First-principles data

Within PET-OMat-S (machine-learned potential), GePbCSn (P-4m2) is found to have a Voigt–Reuss–Hill shear modulus of 24.95 GPa, a VRH-averaged elastic modulus E of 65.53 GPa, a single-crystal elastic constant C11 of 91.09 GPa, a single-crystal elastic constant C12 of 38.19 GPa, a single-crystal elastic constant C13 of 47.68 GPa and a single-crystal elastic constant C33 of 77.33 GPa.
Within MACE-MPA-0 (machine-learned potential), CsPbI$_3$ (Pm-3m, no. 221) is found to have a Voigt–Reuss–Hill shear modulus of 7.00 GPa, a VRH-averaged elastic modulus E of 18.34 GPa, a single-crystal elastic constant C11 of 36.16 GPa, a single-crystal elastic constant C12 of 5.95 GPa, a single-crystal elastic constant C44 of 3.94 GPa and a ν$_H$ of 0.309.
Sr$_2$TiFeO$_6$ (Fm-3m, no. 225) was studied in PBEsol (remark: doubtful), where its Voigt–Reuss–Hill shear modulus equals 117.8 GPa, its VRH-averaged elastic modulus E equals 293.5 GPa, its single-crystal elastic constant C11 equals 348.2 GPa, its single-crystal elastic constant C12 equals 114.6 GPa, its single-crystal elastic constant C44 equals 118.5 GPa and its ν$_H$ equals 0.246.
GaB2Al3P6 (P31m) was studied in PET-OMat-S (machine-learned potential), where its Voigt–Reuss–Hill shear modulus equals 62.00 GPa, its VRH-averaged elastic modulus E equals 153.2 GPa, its single-crystal elastic constant C11 equals 177.8 GPa, its single-crystal elastic constant C12 equals 53.85 GPa, its single-crystal elastic constant C13 equals 42.66 GPa and its single-crystal elastic constant C33 equals 238.3 GPa.
Within EAM (force field), CoAgCuAl (I-4m2, no. 119) is found to have a Voigt–Reuss–Hill shear modulus of 38.15 GPa, a VRH-averaged elastic modulus E of 104.1 GPa, a ν$_H$ of 0.364, a longitudinal sound speed in the polycrystalline material of 4.913 km/s, a shear sound speed (polycrystalline) of 2.271 km/s and a Debye temperature Θ$_D$ from the average sound velocity of 312.8 K.
Within PET-MAD-S 1.6+D3(BJ) (machine-learned potential), Tl$_4$Ga$_4$SSe$_7$ (Pm, no. 6) is found to have a Voigt–Reuss–Hill shear modulus of 16.71 GPa, a VRH-averaged elastic modulus E of 42.18 GPa and a ν$_H$ of 0.262.
Within r²SCAN, Cs$_2$MoCdF$_6$ (Fm-3m, no. 225) (remark: doubtful) is found to have a Voigt–Reuss–Hill shear modulus of 15.77 GPa, a VRH-averaged elastic modulus E of 42.14 GPa, a single-crystal elastic constant C11 of 69.32 GPa, a single-crystal elastic constant C12 of 29.66 GPa, a single-crystal elastic constant C44 of 13.52 GPa and a ν$_H$ of 0.336.
Fe$_2$Pd$_3$Ag$_3$ (P4mm, no. 99) was studied in SevenNet-l3i5 (machine-learned potential), where its Voigt–Reuss–Hill shear modulus equals 33.49 GPa, its VRH-averaged elastic modulus E equals 91.79 GPa, its single-crystal elastic constant C11 equals 150.2 GPa, its single-crystal elastic constant C12 equals 101.1 GPa, its single-crystal elastic constant C13 equals 107.2 GPa and its single-crystal elastic constant C33 equals 131.9 GPa.
AlOI (Pmmn, no. 59) was studied in PBE+D3(BJ), where its Voigt–Reuss–Hill shear modulus equals 31.71 GPa, its VRH-averaged elastic modulus E equals 77.95 GPa and its ν$_H$ equals 0.229.
MgO was studied in PBEsol, where its Voigt–Reuss–Hill shear modulus equals 127.5 GPa, its VRH-averaged elastic modulus E equals 302.8 GPa, its ν$_H$ equals 0.187, its longitudinal sound speed in the polycrystalline material equals 9.607 km/s, its shear sound speed (polycrystalline) equals 5.962 km/s and its Debye temperature Θ$_D$ from the average sound velocity equals 929.7 K. Experimentally, it has a shear modulus of 130.3 GPa (periclase, 298 K, isotropic average), a Young's modulus of 320 GPa (cubic), a Poisson's ratio of 0.183 (rock salt, 300 K, Hill average from single-crystal constants, ultrasonic pulse), a longitudinal speed of sound of 9.68 km/s (periclase), a transverse speed of sound of 6.05 km/s (298 K) and a Debye temperature of 946 K (periclase, single crystal).
Within MACE-MPA-0 (machine-learned potential), SiZr$_2$TiO$_8$ (C2/m, no. 12) is found to have a Voigt–Reuss–Hill shear modulus of 104.6 GPa and a VRH-averaged elastic modulus E of 269.5 GPa.
zinc-blende CdSe (F-43m) (on the lattice of HgSe) was studied in r²SCAN, where its Voigt–Reuss–Hill shear modulus equals 15.89 GPa, its VRH-averaged elastic modulus E equals 42.74 GPa, its single-crystal elastic constant C11 equals 58.25 GPa, its single-crystal elastic constant C12 equals 39.91 GPa and its single-crystal elastic constant C44 equals 22.95 GPa. When CdSe (F-43m) is measured, the Young's modulus is 53 GPa (film, on GaSb (211)B substrate, nanoindentation). When unstrained CdSe (P63mc) is measured, the shear modulus is 15.3 GPa.
Within MACE-MPA-0 (machine-learned potential), SrCaPI (Pmm2) is found to have a Voigt–Reuss–Hill shear modulus of 6.91 GPa and a VRH-averaged elastic modulus E of 19.24 GPa.
In$_4$PAs$_3$ (Amm2, no. 38) was studied in PBEsol (remark: doubtful), where its Voigt–Reuss–Hill shear modulus equals 23.37 GPa, its VRH-averaged elastic modulus E equals 61.82 GPa, its ν$_H$ equals 0.323, its hardness (Vickers, empirical estimate) equals 3.528 GPa, its longitudinal sound speed in the polycrystalline material equals 4.067 km/s and its shear sound speed (polycrystalline) equals 2.080 km/s.
CsRbLi4Br6 (C2/m) was studied in PET-OMAD-S (machine-learned potential), where its Voigt–Reuss–Hill shear modulus equals 9.95 GPa, its VRH-averaged elastic modulus E equals 25.58 GPa, its ν$_H$ equals 0.286, its longitudinal sound speed in the polycrystalline material equals 3.013 km/s, its shear sound speed (polycrystalline) equals 1.649 km/s and its Debye temperature Θ$_D$ from the average sound velocity equals 181.5 K.
Within r²SCAN+rVV10, marcasite-type RuSb$_2$ is found to have a Voigt–Reuss–Hill shear modulus of 90.15 GPa, a VRH-averaged elastic modulus E of 220.0 GPa, a ν$_H$ of 0.220, a longitudinal sound speed in the polycrystalline material of 5.300 km/s and a shear sound speed (polycrystalline) of 3.175 km/s.
body-centered cubic Ge (Im-3m, no. 229) (pressure: 0.5 GPa) was studied in GFN1-xTB (tight binding), where its Voigt–Reuss–Hill shear modulus equals 3.18 GPa, its VRH-averaged elastic modulus E equals 9.44 GPa, its single-crystal elastic constant C11 equals 119.0 GPa, its single-crystal elastic constant C12 equals 102.3 GPa and its single-crystal elastic constant C44 equals 1.45 GPa. In experiments on Ge (Fd-3m) at ambient pressure, the Young's modulus is 131.7 GPa (298 K). In experiments on Ge (diamond, Fd-3m) at ambient pressure, the shear modulus is 56.6 GPa (isotropic polycrystal average).
Within PET-OMat-S (machine-learned potential), RuRh$_4$Al$_5$ (P4/m, no. 83) is found to have a Voigt–Reuss–Hill shear modulus of 113.5 GPa, a VRH-averaged elastic modulus E of 284.7 GPa, a single-crystal elastic constant C11 of 345.6 GPa, a single-crystal elastic constant C12 of 119.7 GPa, a single-crystal elastic constant C13 of 114.9 GPa and a single-crystal elastic constant C33 of 347.9 GPa.
L12 Pd$_3$Sn was studied in PBE, where its Voigt–Reuss–Hill shear modulus equals 54.80 GPa, its VRH-averaged elastic modulus E equals 146.5 GPa, its single-crystal elastic constant C11 equals 204.0 GPa, its single-crystal elastic constant C12 equals 122.7 GPa, its single-crystal elastic constant C44 equals 66.93 GPa and its ν$_H$ equals 0.337.
AlGa2N3 (P3m1) was studied in PBEsol, where its Voigt–Reuss–Hill shear modulus equals 110.2 GPa, its VRH-averaged elastic modulus E equals 277.8 GPa, its single-crystal elastic constant C11 equals 375.6 GPa, its single-crystal elastic constant C12 equals 118.4 GPa and its single-crystal elastic constant C13 equals 85.16 GPa.
WMoSi$_4$ (P2, no. 3) was studied in PET-OMAD-S (machine-learned potential), where its Voigt–Reuss–Hill shear modulus equals 134.6 GPa and its VRH-averaged elastic modulus E equals 332.2 GPa.
Within PET-OMat-S (machine-learned potential), ScTaPd2Pb2 (R3m) is found to have a Voigt–Reuss–Hill shear modulus of 38.23 GPa, a VRH-averaged elastic modulus E of 102.4 GPa, a single-crystal elastic constant C11 of 162.9 GPa, a single-crystal elastic constant C12 of 81.58 GPa, a single-crystal elastic constant C13 of 75.20 GPa and a single-crystal elastic constant C33 of 168.7 GPa.
Within PET-MAD-S 1.6 (machine-learned potential), La$_2$Au$_2$GePb (P3m1, no. 156) is found to have a Voigt–Reuss–Hill shear modulus of 25.15 GPa, a VRH-averaged elastic modulus E of 67.07 GPa, a single-crystal elastic constant C11 of 114.4 GPa, a single-crystal elastic constant C12 of 63.49 GPa, a single-crystal elastic constant C13 of 54.87 GPa and a single-crystal elastic constant C33 of 65.20 GPa.
Within MACE-MPA-0 (machine-learned potential), NbWCrN3 (P3m1) (remark: not the ground state) is found to have a Voigt–Reuss–Hill shear modulus of 142.9 GPa, a VRH-averaged elastic modulus E of 376.1 GPa, a single-crystal elastic constant C11 of 570.0 GPa, a single-crystal elastic constant C12 of 245.1 GPa, a single-crystal elastic constant C13 of 188.8 GPa and a single-crystal elastic constant C33 of 673.2 GPa.
Within PET-OMAD-S (machine-learned potential), Ti$_3$Ta$_2$ (P3m1, no. 156) is found to have a Voigt–Reuss–Hill shear modulus of 23.89 GPa, a VRH-averaged elastic modulus E of 67.85 GPa, a single-crystal elastic constant C11 of 176.3 GPa, a single-crystal elastic constant C12 of 152.4 GPa, a single-crystal elastic constant C13 of 94.51 GPa and a single-crystal elastic constant C33 of 237.6 GPa.
FeSi-type RuSi (P2$_1$3, no. 198) was studied in PBEsol, where its Voigt–Reuss–Hill shear modulus equals 110.4 GPa, its VRH-averaged elastic modulus E equals 285.8 GPa, its single-crystal elastic constant C11 equals 330.4 GPa, its single-crystal elastic constant C12 equals 181.6 GPa and its single-crystal elastic constant C44 equals 143.9 GPa.
Within PET-OMat-S (machine-learned potential), W$_7$Ru (P-4m2, no. 115) is found to have a Voigt–Reuss–Hill shear modulus of 109.0 GPa, a VRH-averaged elastic modulus E of 289.3 GPa, a single-crystal elastic constant C11 of 516.9 GPa, a single-crystal elastic constant C12 of 151.9 GPa, a single-crystal elastic constant C13 of 162.6 GPa and a single-crystal elastic constant C33 of 516.1 GPa.
Li$_6$CdCl$_8$ (Fm-3m, no. 225) was studied in RPBE, where its Voigt–Reuss–Hill shear modulus equals 12.97 GPa, its VRH-averaged elastic modulus E equals 32.10 GPa, its single-crystal elastic constant C11 equals 31.52 GPa, its single-crystal elastic constant C12 equals 14.83 GPa and its single-crystal elastic constant C44 equals 17.43 GPa.
Within RPBE, Mg$_3$ZnO$_4$ (Cmmm, no. 65) is found to have a Voigt–Reuss–Hill shear modulus of 105.5 GPa and a VRH-averaged elastic modulus E of 255.2 GPa.
Pd (Fm-3m) was studied in EAM (force field), where its Voigt–Reuss–Hill shear modulus equals 49.37 GPa, its VRH-averaged elastic modulus E equals 136.6 GPa, its single-crystal elastic constant C11 equals 232.7 GPa, its single-crystal elastic constant C12 equals 175.7 GPa, its single-crystal elastic constant C44 equals 71.28 GPa and its ν$_H$ equals 0.383. Experiment gives it a shear modulus of 44.1 GPa (polycrystal, 293 K), a Young's modulus of 123 GPa (polycrystal, 293 K), a C11 of 227.1 GPa (fcc, 298 K), a C12 of 176.1 GPa (0 K, adiabatic), a C44 of 71.2 GPa (single crystal) and a Poisson's ratio of 0.39 (296 K, annealed).
Within GFN1-xTB (tight binding), Pb$_3$SnSe$_4$ (Cmmm, no. 65) is found to have a Voigt–Reuss–Hill shear modulus of 48.22 GPa, a VRH-averaged elastic modulus E of 124.5 GPa, a ν$_H$ of 0.291, a longitudinal sound speed in the polycrystalline material of 4.313 km/s, a shear sound speed (polycrystalline) of 2.342 km/s and a Debye temperature Θ$_D$ from the average sound velocity of 266.3 K.
zinc-blende GaP (F-43m) was studied in LDA, where its Voigt–Reuss–Hill shear modulus equals 56.39 GPa, its VRH-averaged elastic modulus E equals 139.9 GPa, its single-crystal elastic constant C11 equals 142.8 GPa, its single-crystal elastic constant C12 equals 63.46 GPa and its single-crystal elastic constant C44 equals 71.38 GPa. In experiments on it, the shear modulus is 56.5 GPa, the Young's modulus is 142.9 GPa (zincblende, isotropic polycrystal average), the C11 is 140.5 GPa (298 K), the C12 is 62.03 GPa (zinc blende, 300 K) and the C44 is 70.33 GPa (single crystal, 300 K).